First-principles data

Hf4CN (I4_1md) was studied in DFT (r2SCAN), where its atomic volume equals 16 Å3/atom.

Within DFT (r2SCAN), Cu2Si (P-62m) is found to have an atomic volume of 12 Å3/atom.